DFT results

- tetragonal Bi4HgLa2 (I-4m2), NM calculation: r²SCAN G-modulus 21 GPa, Young's modulus 57 GPa
- tetragonal Hg4PtNi (P4/mmm): r²SCAN G-modulus 29 GPa, Young's modulus 79 GPa
- hexagonal NiCrAs (P-62m), NM calculation: PBE G-modulus 74 GPa, Young's modulus 197 GPa
- Ba2LuWO6 (I4/mmm): r2SCAN+U G-modulus 79 GPa, Young's modulus 204 GPa